MACE-MPA-0 (machine-learned potential) gives rhombohedral C2 Cr1 Mo1 [No. 166] (+1% (0001) biaxial strain) a volume per atom of 9 Å³ per atom.
rev-vdW-DF2 gives cubic Ag1 Al1 Cd2 [No. 216] a volume per atom of 20 Å³ per atom.
DFT (LDA) gives orthorhombic As1 Cu6 Sb1 Se8 [No. 38] (+1.5% (001) biaxial strain) an average DOS within approximately ±0.4 eV of the Fermi level of 0.399 states/eV per atom.
RPBE gives orthorhombic ordered Sn0.5Ge0.5O2 [No. 31] a hole effective mass (harmonic mean over directions) of 1.537 m₀.
DFT (r2SCAN) predicts that rhombohedral Mn6 O8 Zr1 [No. 166] has a computed E_CBM − E_VBM over the mesh k-points only (may exceed the true E_g, taken as 0 if below 0.1 eV) of 2.10 eV.
PBE+D3(BJ) predicts that trigonal ordered Hf0.5Zr0.5S2 [No. 164] has an ε(0) of 34.
DFT-PBEsol gives In3AlP4 [R3m] a unit-cell parameter a of 4.084 Å, a lattice parameter c of 40.04 Å, a volumetric mass density of 4.267 g/cm³, an avg. NN distance r_NN of 2.472 Å, a minimum first-shell distance around P of 2.358 Å and a longest P–X distance (X = first-shell neighbor) of 2.556 Å.
PBE+rVV10L predicts that tetragonal Fe1 Ge1 Ni3 Zn3 [No. 99] (using the FeCo3Ni3Ge cell parameters) has a computed band gap of 0.0 eV.